First-principles data

* Pr3Y2Pt3 (space group P63/mcm): r2SCAN (remark: 4f moments left out) net magnetization 0.00 μB per atom
* t-sodium tetrathioantimonate: r2SCAN+rVV10 net magnetization 0.00 μB per atom
* In2GaAs3 (space group I-4m2): r2SCAN net magnetization 0.00 μB per atom
* nickel gallium oxide (space group Imma): r2SCAN+U net magnetization 0.00 μB per atom
* Li<sub>3</sub>Mg<sub>22</sub>ZrGe<sub>13</sub> (space group R3): r2SCAN net magnetization 0.00 μB per atom
* Na<sub>3</sub>Ba<sub>4</sub>AgTe<sub>4</sub>F<sub>4</sub> (space group P-42m): r2SCAN+rVV10 net magnetization 0.00 μB per atom
* CaZr(SO<sub>4</sub>)F<sub>4</sub> (space group I-4): HSE06 net magnetization 0.00 μB per atom
* Zn<sub>2</sub>Ge<sub>3</sub>O<sub>8</sub> (space group P4<sub>3</sub>32): HSE06 net magnetization 0.00 μB per atom
* magnesite (magnesium carbonate) (space group R-3c): r2SCAN net magnetization 0.00 μB per atom
* Pb<sub>2</sub>Pd<sub>2</sub>O<sub>7</sub> (space group Fd-3m): r2SCAN net magnetization 0.00 μB per atom
* Sm<sub>4</sub>RhSn<sub>4</sub> (space group C2/m): PBEsol (remark: 4f moments left out) net magnetization 0.00 μB per atom
* Re5RuN2 (space group Pmm2): r2SCAN net magnetization 0.00 μB per atom
* BeIn<sub>2</sub>S<sub>4</sub> (space group Pc): r2SCAN+rVV10 net magnetization 0.00 μB per atom
* LaTa<sub>4</sub>O<sub>12</sub> (space group Im-3m): r2SCAN (remark: the magnetic order is undecided) net magnetization 0.06 μB per atom
* Co<sub>3</sub>FeNb<sub>2</sub>O<sub>9</sub> (space group P-3): r2SCAN+rVV10 net magnetization 0.07 μB per atom
* Ni<sub>2</sub>PtIn<sub>2</sub>Ga<sub>4</sub> (space group P-3m1): r2SCAN net magnetization 0.00 μB per atom